DFT results

1. orthorhombic V2Ru2CoNiPt2 (No. 47), superlattice with a 1 + 1 repeat: r²SCAN density ρ 13.02 g/cc, ⟨dNN⟩ 2.577 angstrom, unit-cell edge length a 3.584 angstrom, b-axis length 3.704 angstrom, unit-cell parameter c 7.799 angstrom, mean nearest-neighbour (NN) distance of nickel for a coordination number of 12 2.647 angstrom
2. tetragonal MgTaPtAu (No. 99), superlattice with a 3 + 3 repeat: OFR2 electronic DOS in a window of about ±0.4 eV centered on the Fermi energy 0.468 states/eV per atom
3. Cr3Fe3N2 (P321), 1 + 1 superlattice: PBEsol electronic DOS in a window of about ±0.4 eV centered on the Fermi energy 1.135 states/eV per atom, degree of spin polarisation around EF 2.67 %, largest atomic spin magnetic moment 1.711 μ_B
4. monoclinic PdCuTe2Se2 (No. 10), superlattice with a 1 + 1 repeat: r²SCAN ΔHf -0.14 eV per atom
5. cubic ordered Cs0.5K0.5NbN2 (No. 216): HSE06 (remark: doubtful) hole conductivity effective mass (directional harmonic mean) 0.490 mₑ
6. cubic WFeCo4 (No. 216): LDA (remark: doubtful: it includes the strain energy of another functional's geometry) ΔHf 0.00 eV per atom
7. KHSO3 (P-1): HSE06 calculated bandgap energy 6.45 eV
8. tetragonal Ni2Al (No. 140): HSE06 volume 11.9 Å³ per atom